Calculated properties

ordered Ga0.75Al0.25 in I4/mmm by DFT-r2SCAN -> DOS at the Fermi level 0.36 per eV per atom
Zn2RhLa in Pmmn by DFT-r2SCAN -> DOS at the Fermi level 0.41 per eV per atom
AlAg2Ba in P63/mmc by DFT-r2SCAN -> DOS at the Fermi level 0.53 per eV per atom
La6Mg23C in Fm-3m by DFT-r2SCAN -> DOS at the Fermi level 0.75 per eV per atom